formula  functional  closest Pd separation at the energetically most favourable adsorption site [Å]  height above the topmost atom of the clean surface at the most stable adsorption site [Å]  q_Bader at the most stable adsorption site [e]  unsigned Hirshfeld spin moment of the adatom in its ground-state adsorption site [μ_B]
Ni adatom on Pd(100)  DFT-PBEsol  2.42  1.40  0.26  1.07